Computed values

We ran LAK on r2SCAN geometries on an O atom (bonded to 1 In and 2 Zn; to 1 In and 3 Zn without the defect; 2.97 Å from the defect) at an O vacancy (charge 0; the missing O was bonded to 3 In and 1 Zn; nearest metals In at 2.0 Å, In at 2.4 Å, Zn at 2.6 Å, In at 2.8 Å and Zn at 3.4 Å) in amorphous oxide of In and Zn in the atomic ratio 1:1 (remark: such values missed their lab check; a learned potential made the glass) and found that its ¹⁷O QCC (C_Q) is 3.92 MHz.
We ran CCSD(T)//ωB97X-D3(BJ) on the gas-phase dissociative ionization e⁻ + Me-amd → CH3NC(CH3)NCH2⁺ + H + 2 e⁻ (parent molecule: the neutral radical of the N,N'-dimethylacetamidinato ligand) (remark: not checked against measurements) and found that its 0 K thermochemical threshold energy is 10.20 eV.
We ran HSE06 ΔSCF on r2SCAN geometries on a hydroxyl's O at interstitial H (charge -1; with two electrons trapped on metals) in amorphous In-Ga-Zn-O (In:Ga:Zn = 1:1:4) (remark: a learned potential made the glass; without the cell's charged background, about 0.2 eV higher per unit of positive charge; most sites may ionize in a larger cell; some sites aren't minima in HSE06; some sites include a lasting rearrangement of the glass; most sites are probably less stable than at charge +1) and found that its mean O 1s binding energy of 16 sites minus that of all O atoms in the defect-free film is 0.97 eV, its lowest of 16 site-resolved oxygen 1s binding-energy shifts, with the oxygen mean in the defect-free film taken as zero is 0.18 eV and its O 1s core-level binding energy shift relative to the O average in the defect-free film (maximum over 16 sites) is 2.37 eV.
When P42/nmc tetragonal ZrO$_{2}$, La on 12.5% of cation sites, compensating O vacancies on 3.12% of O sites (stress-free, one quasi-random Zr28La4O62 cell) is calculated with DFT-PBEsol (remark: not checked against measurements), the shortest pseudocubic lattice parameter is 5.143 Å, the b$_{pc}$ (a$_{pc}$ ≤ b$_{pc}$ ≤ c$_{pc}$) is 5.147 Å and the largest pseudocubic lattice parameter is 5.192 Å.
We ran rev-vdW-DF2 on an adatom of O on free-standing monolayer SnS (puckered) (remark: not checked against measurements) and found that its formation enthalpy of the neutral defect with respect to O$_{2}$(g) is -0.90 eV.
When an As$_\text{Si}$-V$_\text{C}$ pair in 4H-silicon carbide (4H polytype, charge 0, spin 1/2, on the hexagonal site of Si and the quasi-cubic site of C, about Cs symmetry, nucleus: C with 4 Si at 1.87 to 1.90 Å, 1.88 Å from the atom with the most spin, mean of 2 alike) is calculated with r2SCAN on HSE06 geometries, the net spin within the atom's Voronoi cell is 0.039 electrons.
When SiH2(NEt2)2 adsorbed on bare Si0.5Ge0.5(100), with buckled dimers (p(2×2)) (coverage 0.41 per nm², intact) is calculated with ωB97M-V//r2SCAN+rVV10 (remark: the same calculation in r2SCAN+rVV10 missed its lab check; one random arrangement of the alloy), the adsorption energy (negative if bound) is -2.09 eV.
We ran ωB97M-V//ωB97X-D3(BJ) on gaseous In(NMe2) (name: (dimethylamido)indium) and found that its cation relaxation energy (E$_{relaxed}$ − E$_{neutral}$ geometry) is -0.50 eV.
We ran DFT (r2SCAN) on F$_\text{i}$ diffusion in nickel monosilicide (NiSi) in #62 (on the way F takes a site of Si and pushes that atom out) (remark: not checked against measurements) and found that its migration barrier for 3D diffusion without ZPE correction is 0.82 eV and its zero-point-corrected energy barrier to three-dimensional migration is 0.79 eV.
When the gas-phase dissociation Si(O)HMe⁻ → Si(O)H⁻ + CH3 is calculated with ωB97M-V//ωB97X-D3(BJ) (remark: not checked against measurements), the D(0 K) is 2.04 eV.
When cyclo[CH(SiI$_{2}$)CHCHCHCH]* ⟶ (Cp)* + SiI$_{2}$* on NiSi$_{2}$(111) with Si termination is calculated with RPBE//rev-vdW-DF2 (remark: a reactant or product has no intact minimum), the E$_{a}$ from the adsorbed reactant is 1.46 eV.
When Ru on Hf's site in monoclinic HfO2 in P21/c (charge +2, spin 1, about C1 symmetry, nucleus: O with 1 Ru at 2.02 Å and 3 Hf at 2.19 to 2.31 Å, 2.02 Å from the atom with the most spin) is calculated with DD-PBE0 on HSE06 geometries, the isotropic hyperfine parameter a for ¹⁷O is -2.79 MHz, the ¹⁷O anisotropic HFCC A$_{aniso}$ (A∥ = A$_{iso}$ + 2A_aniso) is 4.37 MHz, the ¹⁷O quadrupolar coupling constant C$_{Q}$ is -6.77 MHz and the net spin within the atom's Voronoi cell is 0.048 electrons.